At the transition-state theory on r2SCAN+rVV10 level, the reaction O-H* + GaMe3 → O-GaMe2* + CH4 (GaMe3 = trimethylgallium) at a full inhibitor layer of aniline (bound by aniline + OH* → C6H6N* + H2O; 4.2 per nm²), less one molecule per cell, on amorphous HfO2 with 6.7 OH per nm² (1.19 nm² cell, gas at 10 Pa) (remark: not checked against measurements; one patch of a glass that a learned potential made; with estimated vibrations) shows a Arrhenius activation energy of the reaction from the adsorbed state (250 °C) of 0.35 eV, a log10 of the prefactor of the reaction from the adsorbed state in s⁻¹ (250 °C) of 8.6, a log10 of the rate constant of the reaction from the adsorbed state in s⁻¹ (250 °C) of 5.3, a log10 of the reverse rate constant in s⁻¹ (250 °C) of -7.1, a Arrhenius activation energy of desorption of the gaseous product (250 °C) of 0.06 eV and a log10 of the prefactor of desorption of the gaseous product in s⁻¹ (250 °C) of 12.6. According to transition-state theory on rev-vdW-DF2//r2SCAN+rVV10, the reaction Si-H* + RuO4 → Si-(RuO4·H)* on SiO₂(101) (α-cristobalite, 4.9 Si-H/nm²) (surface cell area 1.63 nm², p = 10 Pa) (remark: this method missed its lab check on sticking probabilities; a lower, reacted state exists) has a Arrhenius activation energy of the reaction from the adsorbed state (250 °C) of 0.34 eV, a log10 of the rate constant of the reaction from the adsorbed state in s⁻¹ (250 °C) of 8.7, a log10 of the reverse rate constant in s⁻¹ (250 °C) of -13.7 and a log10 of the reaction probability per collision (250 °C) of -5.1. At the transition-state theory on optB88-vdW//r2SCAN+rVV10 level, the reaction [C8H17S]* + HfCl4 → Cl* + [C8H17S]HfCl3 at a full inhibitor layer of 1-octanethiol (bound by OctSH → C8H17S* + ½ H2; 5.7 per nm²) on Ru (0001), bare (surface cell area 1.57 nm², p = 10 Pa) (remark: not checked against measurements; from a constrained structure, not a true saddle; the top may be a constrained point on the way into the layer; with estimated vibrations) shows a Arrhenius activation energy of the reaction from the adsorbed state (250 °C) of 3.16 eV, a log10 of the rate constant of the reaction from the adsorbed state in s⁻¹ (250 °C) of -18.1 and a log10 of the reaction probability per collision (250 °C) of -31.7. According to transition-state theory on optB88-vdW//r2SCAN+rVV10, the reaction [C6H6N]* + ZnEt2 → Et* + [C6H6N]ZnEt (ZnEt2 = diethylzinc) at a full inhibitor layer of aniline (bound by aniline → C6H6N* + ½ H2; 4.5 per nm²) on bare TiN(100) (1.78 nm² cell, gas at 10 Pa) (remark: not checked against measurements; from a constrained structure, not a true saddle; with estimated vibrations) has a Arrhenius activation energy of the reaction from the adsorbed state (250 °C) of 2.17 eV, a log10 of the rate constant of the reaction from the adsorbed state in s⁻¹ (250 °C) of -7.6, a log10 of the reverse rate constant in s⁻¹ (250 °C) of 12.6 and a log10 of the reaction probability per collision (250 °C) of -20.3. At the transition-state theory on optB88-vdW//r2SCAN+rVV10 level, the reaction HfCp(OMe)3 → C8H13HfO3* + H* (by C-H scission; HfCp(OMe)3 = (cyclopentadienyl)trimethoxohafnium) at a full inhibitor layer of butanethiol (bound by BuSH → C4H9S* + ½ H2; 6.1 per nm²), less one molecule per cell, on bare W(110) (1.48 nm² cell, gas at 10 Pa) (remark: not checked against measurements; an unconfirmed saddle; the inhibitors move aside, over an unknown barrier; the reference layer relaxed to a lower form; with estimated vibrations) shows a Arrhenius activation energy of the reaction from the adsorbed state (250 °C) of 2.10 eV, a log10 of the rate constant of the reaction from the adsorbed state in s⁻¹ (250 °C) of -13.1, a log10 of the reverse rate constant in s⁻¹ (250 °C) of 4.9 and a log10 of the reaction probability per collision (250 °C) of -23.3. According to transition-state theory on rev-vdW-DF2//r2SCAN+rVV10, the reaction Ru(tmm)(CO)3 → Ru(tmm)(CO)2* + CO* (Ru(tmm)(CO)3 = tricarbonyl(trimethylenemethane)ruthenium) at a full inhibitor layer of p-toluidine (bound by toluidine → C7H8N* + ½ H2; 4.0 per nm²) on Cu (111), bare (surface cell area 1.48 nm², p = 10 Pa) (remark: not checked against measurements; a surface atom is drawn up, over an unknown barrier; an unconfirmed saddle; the inhibitors move aside, over an unknown barrier; with estimated vibrations) has a Arrhenius activation energy of the reaction from the adsorbed state (250 °C) of 1.99 eV, a log10 of the rate constant of the reaction from the adsorbed state in s⁻¹ (250 °C) of -6.6, a log10 of the reverse rate constant in s⁻¹ (250 °C) of 8.5 and a log10 of the forward rate per site in s⁻¹, ignoring the reverse reaction (250 °C) of -17.6. According to transition-state theory on rev-vdW-DF2//r2SCAN+rVV10, the reaction CCTBA → Co2(CO)5(C6H10)* + CO (CCTBA = dicobalt hexacarbonyl tert-butylacetylene) on a-Si₃N₄ with an areal density of 4.3 per nm² for NH₂ and 4.3 per nm² for NH (surface cell area 1.16 nm², p = 10 Pa) (remark: this method missed its lab check on sticking probabilities; a lower, reacted state exists; its edge-sharing tetrahedra may be unusually reactive; one patch of a glass that a learned potential made; the adsorbed and transition states count from slightly different forms of the surface; the reference surface relaxed to a lower form; the slab has a lower form) has a Arrhenius activation energy of the reaction from the adsorbed state (250 °C) of 1.35 eV and a log10 of the rate constant of the reaction from the adsorbed state in s⁻¹ (250 °C) of 1.6. At the transition-state theory on ωB97M-V//r2SCAN+rVV10 level, the reaction O-H* + HfCp(NMe2)3 → O-Hf(C5H5)(NMe2)2* + HNMe2 (HfCp(NMe2)3 = (cyclopentadienyl)tris(dimethylamido)hafnium) on 4H-SiC(0001), with one OH on each top Si atom (0.98 nm² cell, gas at 10 Pa) (remark: r2SCAN+rVV10 missed its lab check on sticking probabilities; a higher saddle may lie on the way; on the hexagonally stacked one of this polytype's two terraces) shows a Arrhenius activation energy of the reaction from the adsorbed state (250 °C) of 0.21 eV, a log10 of the rate constant of the reaction from the adsorbed state in s⁻¹ (250 °C) of 9.5 and a log10 of the reaction probability per collision (250 °C) of -2.3. At the transition-state theory on rev-vdW-DF2//r2SCAN+rVV10 level, the reaction [C4H9S]* + HfCl4 → Cl* + [C4H9S]HfCl3 at a full inhibitor layer of butanethiol (bound by BuSH → C4H9S* + ½ H2; 7.0 per nm²) on Rh (111), bare (surface cell area 0.99 nm², p = 10 Pa) (remark: not checked against measurements; an inhibitor lifts off the surface, over an unknown barrier; from a constrained structure, not a true saddle; its electronic state is in doubt; r2SCAN+rVV10's magnetism here may be an artefact; with estimated vibrations) shows a Arrhenius activation energy of the reaction from the adsorbed state (250 °C) of 3.77 eV, a log10 of the rate constant of the reaction from the adsorbed state in s⁻¹ (250 °C) of -24.2 and a log10 of the reaction probability per collision (250 °C) of -39.6. At the transition-state theory on rev-vdW-DF2//r2SCAN+rVV10 level, the reaction O-H* + Ru(EtCp)2 → O-Ru(EtCp)* + EtCpH (Ru(EtCp)2 = bis(ethylcyclopentadienyl)ruthenium) at a full inhibitor layer of butanethiol (bound by BuSH + OH* → C4H9S* + H2O; 4.1 per nm²), less one molecule per cell, on amorphous MoO3 with 4.1 OH per nm² (a model of molybdenum's native oxide) (1.46 nm² cell, gas at 10 Pa) (remark: not checked against measurements; a spectator ligand has slipped on or left its metal; from a constrained structure, not a true saddle; one patch of a glass that a learned potential made; with estimated vibrations) shows a Arrhenius activation energy of the reaction from the adsorbed state (250 °C) of 2.04 eV, a log10 of the rate constant of the reaction from the adsorbed state in s⁻¹ (250 °C) of -6.4 and a log10 of the reaction probability per collision (250 °C) of -17.2. At the transition-state theory on ωB97M-V//r2SCAN+rVV10 level, the reaction C4H10O3P* + H2O → BuPO3H2 + OH* at a full inhibitor layer of butylphosphonic acid (bound by BuPO3H2 + H* → PC4H10O3* + H2; 5.1 per nm²) on Si(100)-(2×1), with one H on each dimer atom (1.18 nm² cell, gas at 10 Pa) (remark: r2SCAN+rVV10 missed its lab check on layers' densities and losses) shows a Arrhenius activation energy of the reaction from the adsorbed state (250 °C) of 1.13 eV, a log10 of the rate constant of the reaction from the adsorbed state in s⁻¹ (250 °C) of 1.1, a log10 of the reverse rate constant in s⁻¹ (250 °C) of 0.4, a Arrhenius activation energy of desorption of the gaseous product (250 °C) of 1.25 eV, a log10 of the rate constant of desorption of the gaseous product in s⁻¹ (250 °C) of 8.8 and a log10 of the reaction probability per collision (250 °C) of -11.7. According to transition-state theory on rev-vdW-DF2//r2SCAN+rVV10, the reaction Mo(CO)6 → Mo(CO)5* + CO* at a full inhibitor layer of hexanethiol (bound by HexSH → C6H13S* + ½ H2; 5.9 per nm²) on bare Mo(110) (1.54 nm² cell, gas at 10 Pa) (remark: not checked against measurements; a structure isn't fully relaxed; from a constrained structure, not a true saddle; the inhibitors move aside, over an unknown barrier; the top may be a constrained point on the way into the layer; with estimated vibrations) has a Arrhenius activation energy of the reaction from the adsorbed state (250 °C) of 5.36 eV, a log10 of the rate constant of the reaction from the adsorbed state in s⁻¹ (250 °C) of -39.6 and a log10 of the reaction probability per collision (250 °C) of -54.2. At the transition-state theory on rev-vdW-DF2//r2SCAN+rVV10 level, the reaction [C4H9O3P]H* + Hf(NMe2)4 → [C4H9O3P]Hf(NMe2)3* + HNMe2 (Hf(NMe2)4 = tetrakis(dimethylamido)hafnium) at a full inhibitor layer of butylphosphonic acid (bound by BuPO3H2 → PC4H10O3* + H*; 3.8 per nm²), less one molecule per cell, on clean (001) surface of C54-type TiSi₂ (surface cell area 1.57 nm², p = 10 Pa) (remark: not checked against measurements; from a constrained structure, not a true saddle; the slab has a lower form; the true top may be higher; with estimated vibrations) shows a Arrhenius activation energy of the reaction from the adsorbed state (250 °C) of 0.27 eV, a log10 of the rate constant of the reaction from the adsorbed state in s⁻¹ (250 °C) of 5.4 and a log10 of the reaction probability per collision (250 °C) of -7.9. At the transition-state theory on rev-vdW-DF2//r2SCAN+rVV10 level, the reaction Ru(chd)(CO)3 → C9H7O3Ru* + H* (by C-H scission, on the surface's metal atoms; Ru(chd)(CO)3 = tricarbonyl(1,3-cyclohexadiene)ruthenium) on bare cubic TaN(100), distorted (1.54 nm² cell, gas at 10 Pa) (remark: this method missed its lab check on sticking probabilities; a structure isn't fully relaxed; its electronic state is in doubt; other bonds change too; the ideal slab's distortion is peculiar to this cell) shows a Arrhenius activation energy of the reaction from the adsorbed state (250 °C) of 1.11 eV, a log10 of the rate constant of the reaction from the adsorbed state in s⁻¹ (250 °C) of 2.5, a log10 of the reverse rate constant in s⁻¹ (250 °C) of 3.5 and a log10 of the reaction probability per collision (250 °C) of 0.0. At the transition-state theory on optB88-vdW//r2SCAN+rVV10 level, the reaction Ru(PhEt)(Et-chd) → Ru(PhEt)* + Et-chd (Ru(PhEt)(Et-chd) = (1-ethyl-1,4-cyclohexadiene)(ethylbenzene)ruthenium) on native oxide of tungsten, modeled as amorphous WO₃ with 4.1 OH per nm² (surface cell area 1.46 nm², p = 10 Pa) (remark: r2SCAN+rVV10 missed its lab check on sticking probabilities; a lower path may exist; an electron probably moves on adsorption; an upper limit; crowded by its periodic images; from a constrained structure, not a true saddle; one patch of a glass that a learned potential made; the adsorbed molecule is an ion; with estimated vibrations) shows a Arrhenius activation energy of the reaction from the adsorbed state (250 °C) of 0.97 eV and a log10 of the rate constant of the reaction from the adsorbed state in s⁻¹ (250 °C) of 3.0. According to transition-state theory on HSE06-D3(BJ)//r2SCAN+rVV10, the reaction Ge-H* + RuO4 → Ge-(RuO4·H)* on H-passivated Ge(100)-2×1 with each dimer atom bonded to one H (surface cell area 1.28 nm², p = 10 Pa) (remark: r2SCAN+rVV10 missed its lab check on sticking probabilities; a lower path may exist; an electron probably moves on adsorption; its electronic state is in doubt; the path was followed in a higher electronic state) has a Arrhenius activation energy of the reaction from the adsorbed state (250 °C) of 0.07 eV and a log10 of the rate constant of the reaction from the adsorbed state in s⁻¹ (250 °C) of 11.9.